Simulation summary

With r2SCAN+rVV10, we obtain for a (101̄1) slab of AuCu₄ (R3̄m) (4.6 Å film) a DOS within ~0.2 eV of EF of 0.285 states/eV per atom.